First-principles data

Zr–O bond cleavage in the zirconium silicate cluster model Zr(OH)₃–OSi(OH)₃ by aqueous H₂O₂ with the reagent's O–O bond left intact, 3 further explicit waters, etchant at 1 mol/L, a path on which the metal first binds the new group / PBE0-D3(BJ)/SMD//B3LYP-D4 (remark: this method missed its lab check; includes the metal's uptake of water; the metal may hold too few waters; forms with a further bridge, which can be much lower, were left out) / Gibbs free energy of the reactant complex relative to the separated reactants at 25 °C -16.8 kJ mol⁻¹ / relative Gibbs energy of TS1 (Zr-O formation, 25 °C, separated reactants taken as zero) -2.3 kJ mol⁻¹ / ΔG(INT1) at 25 °C relative to separated reactants (scissile bond intact, incoming non-water ligand coordinated to the metal) -21.1 kJ mol⁻¹ / free energy of the second transition state (3 hydrogen transfers) with respect to the isolated reactants at 25 °C -0.2 kJ mol⁻¹ / relative free energy of the bond-intact second intermediate bearing a new non-aqua ligand on the metal (25 °C, sum of isolated reactants set to zero) -32.1 kJ mol⁻¹ / Gibbs energy ΔG at 25 °C of the third TS referenced to the separated reactants (Zr–O bond formation accompanied by 2 hydrogen transfers) -10.0 kJ mol⁻¹
molybdenum (Mo) (Im3̄m), freestanding 2.9-nm-thick (110)-oriented thin film, 13 atomic layers, with 7.1 N atoms/nm² adsorbed in an ordered layer on the top face / r2SCAN / relaxed interlayer distance between layers 1 and 2 from the top 2.229 Å / relaxed interlayer distance between layers 2 and 3 from the top 2.236 Å / relaxed interlayer distance between layers 3 and 4 from the top 2.230 Å